DFT results

Formula  System  Functional  Remark  Result
gas-phase reaction SiMe3(CF3) → SiMe3 + CF3  -  a collision-limit estimate on ωB97M(2)//PBE0-D3(BJ)  not checked against measurements  log10 of an upper bound on the high-pressure rate constant in s⁻¹ (200 °C) -24.3; log10 of an upper bound on the high-pressure rate constant in s⁻¹ (300 °C) -16.7; log10 of an upper bound on the high-pressure rate constant in s⁻¹ (400 °C) -11.3
perovskite-phase SrSnO3  Pnma phase, (110) film biaxially strained by -2%  r2SCAN+rVV10  not checked against measurements  strain energy relative to the stress-free cell 51.9 meV per formula unit; mean in-plane stress (positive if tensile) -6.6 GPa